Relaxed structures from a DFT study of atomic I adsorbed on Si-terminated CoSi2(111) precovered with 6.3 I per nm²

They can include metastable forms and reference structures, such as a clean host or a free molecule. Learned potentials proposed many of the starting structures, and made any amorphous part.

A slab (Co36I8Si72), relaxed in rev-vdW-DF2 with the first 54 atoms held:
116
Lattice="11.3475 0 0 -5.6737 9.8272 0 0 0 27.5" pbc="T T F"
Si 0 2.184 6
Si 3.783 2.184 6
Si 7.565 2.184 6
Si -1.891 5.46 6
Si 1.891 5.46 6
Si 5.674 5.46 6
Si -3.782 8.735 6
Si 0 8.735 6
Si 3.783 8.735 6
Co 1.891 1.092 6.772
Co 5.674 1.092 6.772
Co 9.456 1.092 6.772
Co 0 4.368 6.772
Co 3.783 4.368 6.772
Co 7.565 4.368 6.772
Co -1.891 7.643 6.772
Co 1.891 7.643 6.772
Co 5.674 7.643 6.772
Si 0 0 7.544
Si 3.783 0 7.544
Si 7.565 0 7.544
Si -1.891 3.276 7.544
Si 1.891 3.276 7.544
Si 5.674 3.276 7.544
Si -3.783 6.552 7.544
Si 0 6.552 7.544
Si 3.783 6.552 7.544
Si 1.891 1.092 9.088
Si 5.674 1.092 9.088
Si 9.456 1.092 9.088
Si 0 4.368 9.088
Si 3.783 4.368 9.088
Si 7.565 4.368 9.088
Si -1.891 7.643 9.088
Si 1.891 7.643 9.088
Si 5.674 7.643 9.088
Co 0 0 9.861
Co 3.783 0 9.861
Co 7.565 0 9.861
Co -1.891 3.276 9.861
Co 1.891 3.276 9.861
Co 5.674 3.276 9.861
Co -3.783 6.552 9.861
Co 0 6.552 9.861
Co 3.783 6.552 9.861
Si 0 2.184 10.633
Si 3.783 2.184 10.633
Si 7.565 2.184 10.633
Si -1.891 5.46 10.633
Si 1.891 5.46 10.633
Si 5.674 5.46 10.633
Si -3.782 8.735 10.633
Si 0 8.735 10.633
Si 3.783 8.735 10.633
Si 3.765 0.014 12.17
Si 7.568 0.014 12.167
Si 11.327 0.012 12.166
Si 1.878 3.283 12.171
Si 5.654 3.287 12.171
Si 9.445 3.266 12.167
Si -0.007 6.556 12.171
Si 3.77 6.559 12.171
Si 7.544 6.559 12.17
Co -1.905 5.449 12.931
Co 0.003 8.753 12.931
Co -0.009 2.187 12.98
Co 3.766 2.191 12.978
Co 7.55 2.192 12.975
Co 1.878 5.467 12.972
Co 5.66 5.47 12.978
Co 3.775 8.742 12.98
Co -3.809 8.75 12.953
Si -1.9 7.649 13.632
Si 1.877 1.098 13.723
Si 5.658 1.101 13.703
Si 9.442 1.1 13.713
Si -0.014 4.374 13.703
Si 3.765 4.378 13.719
Si 7.549 4.377 13.703
Si 1.879 7.652 13.703
Si 5.661 7.652 13.723
Si -0.002 2.185 15.242
Si 3.766 2.171 15.244
Si 7.549 2.193 15.236
Si -1.907 5.461 15.186
Si 1.847 5.485 15.239
Si 5.676 5.48 15.244
Si -3.796 8.743 15.211
Si -0.009 8.748 15.186
Si 3.781 8.736 15.242
Co -1.905 7.651 15.932
Co 1.861 1.104 16.114
Co 5.622 1.112 16.076
Co 9.413 1.117 16.085
Co -0.054 4.399 16.074
Co 3.73 4.398 16.073
Co 7.522 4.402 16.076
Co 1.837 7.674 16.074
Co 5.648 7.663 16.114
Si 7.53 0.017 16.526
Si 1.856 3.296 16.547
Si 5.644 3.293 16.528
Si 9.424 3.298 16.526
Si 3.748 6.572 16.547
Si 11.324 0.014 16.563
Si -3.724 6.598 16.577
Si -0.105 6.612 16.561
Si -1.902 9.753 16.577
I 2.501 0.703 18.711
I 6.216 0.66 18.673
I 10.035 0.758 18.693
I 4.394 4.015 18.678
I 0.571 4.076 18.69
I 8.21 4.114 18.673
I 2.429 7.294 18.69
I 6.315 7.31 18.711

A slab (Co36I8Si72), relaxed in rev-vdW-DF2 with the first 54 atoms held:
116
Lattice="11.3475 0 0 -5.6737 9.8272 0 0 0 27.5" pbc="T T F"
Si 0 2.184 6
Si 3.783 2.184 6
Si 7.565 2.184 6
Si -1.891 5.46 6
Si 1.891 5.46 6
Si 5.674 5.46 6
Si -3.782 8.735 6
Si 0 8.735 6
Si 3.783 8.735 6
Co 1.891 1.092 6.772
Co 5.674 1.092 6.772
Co 9.456 1.092 6.772
Co 0 4.368 6.772
Co 3.783 4.368 6.772
Co 7.565 4.368 6.772
Co -1.891 7.643 6.772
Co 1.891 7.643 6.772
Co 5.674 7.643 6.772
Si 0 0 7.544
Si 3.783 0 7.544
Si 7.565 0 7.544
Si -1.891 3.276 7.544
Si 1.891 3.276 7.544
Si 5.674 3.276 7.544
Si -3.783 6.552 7.544
Si 0 6.552 7.544
Si 3.783 6.552 7.544
Si 1.891 1.092 9.088
Si 5.674 1.092 9.088
Si 9.456 1.092 9.088
Si 0 4.368 9.088
Si 3.783 4.368 9.088
Si 7.565 4.368 9.088
Si -1.891 7.643 9.088
Si 1.891 7.643 9.088
Si 5.674 7.643 9.088
Co 0 0 9.861
Co 3.783 0 9.861
Co 7.565 0 9.861
Co -1.891 3.276 9.861
Co 1.891 3.276 9.861
Co 5.674 3.276 9.861
Co -3.783 6.552 9.861
Co 0 6.552 9.861
Co 3.783 6.552 9.861
Si 0 2.184 10.633
Si 3.783 2.184 10.633
Si 7.565 2.184 10.633
Si -1.891 5.46 10.633
Si 1.891 5.46 10.633
Si 5.674 5.46 10.633
Si -3.782 8.735 10.633
Si 0 8.735 10.633
Si 3.783 8.735 10.633
Si 0.008 0.009 12.175
Si 3.766 0.004 12.168
Si 7.568 0.004 12.171
Si -1.887 3.288 12.173
Si 1.869 3.274 12.167
Si 5.674 3.288 12.173
Si -0.008 6.54 12.172
Si 3.784 6.557 12.18
Si 7.559 6.555 12.18
Co 3.76 2.202 12.939
Co 1.888 5.451 12.946
Co -0.011 8.722 12.925
Co 3.795 8.748 12.949
Co -0.011 2.184 12.989
Co 7.583 2.196 12.952
Co -1.894 5.463 12.979
Co 5.668 5.464 12.978
Co -3.783 8.739 12.982
Si 5.667 1.095 13.601
Si 1.886 1.099 13.717
Si 9.445 1.091 13.736
Si -0.005 4.373 13.719
Si 3.775 4.376 13.718
Si 7.559 4.372 13.726
Si -1.894 7.647 13.722
Si 1.892 7.651 13.666
Si 5.667 7.651 13.727
Si 3.771 2.202 15.199
Si 7.57 2.154 15.233
Si -1.878 5.473 15.249
Si 1.888 5.471 15.21
Si 0.008 8.743 15.196
Si 3.744 8.771 15.231
Si -0.011 2.183 15.256
Si 5.638 5.466 15.254
Si -3.76 8.745 15.251
Co 5.654 1.107 15.861
Co 1.879 7.677 15.977
Co 1.881 1.12 16.091
Co 9.389 1.098 16.132
Co -0.032 4.394 16.092
Co 3.743 4.395 16.106
Co 7.523 4.391 16.071
Co -1.914 7.659 16.094
Co 5.628 7.675 16.076
Si -0.009 0.021 16.534
Si 1.873 3.295 16.548
Si 7.536 6.564 16.544
Si 3.854 0.039 16.556
Si 5.66 3.209 16.551
Si 9.428 3.286 16.551
Si 0.06 6.606 16.599
Si 3.681 6.615 16.587
Si 1.738 9.815 16.792
I 10.12 0.693 18.668
I 2.557 0.759 18.676
I 8.119 3.937 18.676
I 4.371 4.011 18.685
I 0.651 4.138 18.688
I -1.331 7.286 18.683
I 6.189 7.276 18.683
I 6.678 0.263 19.3

A slab (Co36I8Si72), relaxed in rev-vdW-DF2 with the first 54 atoms held:
116
Lattice="11.3475 0 0 -5.6737 9.8272 0 0 0 27.5" pbc="T T F"
Si 0 2.184 6
Si 3.783 2.184 6
Si 7.565 2.184 6
Si -1.891 5.46 6
Si 1.891 5.46 6
Si 5.674 5.46 6
Si -3.782 8.735 6
Si 0 8.735 6
Si 3.783 8.735 6
Co 1.891 1.092 6.772
Co 5.674 1.092 6.772
Co 9.456 1.092 6.772
Co 0 4.368 6.772
Co 3.783 4.368 6.772
Co 7.565 4.368 6.772
Co -1.891 7.643 6.772
Co 1.891 7.643 6.772
Co 5.674 7.643 6.772
Si 0 0 7.544
Si 3.783 0 7.544
Si 7.565 0 7.544
Si -1.891 3.276 7.544
Si 1.891 3.276 7.544
Si 5.674 3.276 7.544
Si -3.783 6.552 7.544
Si 0 6.552 7.544
Si 3.783 6.552 7.544
Si 1.891 1.092 9.088
Si 5.674 1.092 9.088
Si 9.456 1.092 9.088
Si 0 4.368 9.088
Si 3.783 4.368 9.088
Si 7.565 4.368 9.088
Si -1.891 7.643 9.088
Si 1.891 7.643 9.088
Si 5.674 7.643 9.088
Co 0 0 9.861
Co 3.783 0 9.861
Co 7.565 0 9.861
Co -1.891 3.276 9.861
Co 1.891 3.276 9.861
Co 5.674 3.276 9.861
Co -3.783 6.552 9.861
Co 0 6.552 9.861
Co 3.783 6.552 9.861
Si 0 2.184 10.633
Si 3.783 2.184 10.633
Si 7.565 2.184 10.633
Si -1.891 5.46 10.633
Si 1.891 5.46 10.633
Si 5.674 5.46 10.633
Si -3.782 8.735 10.633
Si 0 8.735 10.633
Si 3.783 8.735 10.633
Si 7.564 0 12.179
Si 1.887 3.267 12.171
Si 5.677 3.268 12.172
Si 9.454 3.267 12.179
Si -3.777 6.568 12.165
Si -0.009 6.559 12.171
Si 3.79 6.561 12.167
Si -1.891 9.814 12.173
Si 5.67 9.812 12.175
Co -1.9 5.464 12.948
Co 1.884 5.472 12.926
Co 5.698 5.468 12.937
Co -0.001 2.163 12.95
Co 3.779 2.16 12.956
Co 7.565 2.184 12.978
Co -3.782 8.741 12.99
Co -0.002 8.733 12.98
Co 3.779 8.731 12.983
Si 3.784 4.369 13.603
Si 1.885 1.098 13.736
Si 5.67 1.092 13.728
Si 9.455 1.09 13.726
Si -0.002 4.358 13.668
Si 7.565 4.367 13.717
Si -1.896 7.641 13.722
Si 1.884 7.64 13.723
Si 5.672 7.64 13.716
Si 0.021 2.194 15.231
Si 3.724 2.188 15.235
Si 1.861 5.442 15.198
Si -1.91 5.45 15.21
Si 5.661 5.453 15.195
Si 7.558 2.206 15.254
Si -3.81 8.739 15.256
Si -0.027 8.712 15.251
Si 3.747 8.704 15.251
Co 3.772 4.37 15.862
Co 0.002 4.354 15.981
Co 1.899 1.14 16.133
Co 5.683 1.11 16.074
Co 9.473 1.11 16.075
Co 7.575 4.382 16.105
Co 1.881 7.648 16.096
Co 5.669 7.631 16.091
Co -1.885 7.651 16.095
Si 7.558 0.012 16.546
Si 7.555 6.552 16.548
Si 5.663 9.819 16.534
Si 3.772 0.011 16.554
Si -1.818 3.327 16.593
Si 5.59 3.314 16.552
Si -0.019 6.465 16.604
Si 3.746 6.463 16.555
Si 1.926 3.408 16.799
I 1.179 0.708 18.667
I 4.988 0.819 18.676
I 8.846 0.823 18.685
I 6.926 4.026 18.688
I -2.454 7.185 18.688
I 5.017 7.227 18.675
I 1.266 7.327 18.684
I 2.526 3.903 19.311
